LiMoO₂ (P-1) / r²SCAN, harmonic / lowest Γ-point optical phonon frequency (r2SCAN, negative if imaginary): 208 cm-1 / highest Γ-point phonon frequency without LO-TO splitting (r2SCAN): 688 cm-1 / lowest cell-doubling phonon frequency (r2SCAN, negative if imaginary): 60 cm-1 / frequency of the leading phonon instability in r²SCAN (negative, 0 if no mode is unstable): 0 cm-1 / phonon cutoff frequency from r2SCAN: 761 cm-1 / average phonon frequency ⟨ω⟩ calculated with r2SCAN: 394 cm-1
CsAuSe (Cmcm) / r²SCAN+rVV10 / formation energy: -0.86 eV per atom
Mg2SnO4 (Cmmm) / a calculation of effective masses (r²SCAN on HSE06's structure, without spin-orbit coupling) / average effective mass of holes: 2.41 m_e / DOS effective mass of electrons mde: 0.36 m_e / minimum directional electron effective mass: 0.32 m_e / effective electron mass mn* in the direction of largest mass: 0.40 m_e / energy of the next band above the CBM at the same k-point, relative to the CBM: 3.55 eV / hole density-of-states effective mass: 6.21 m_e
YCuSeS (P3m1) / r2SCAN / formation energy: -1.52 eV per atom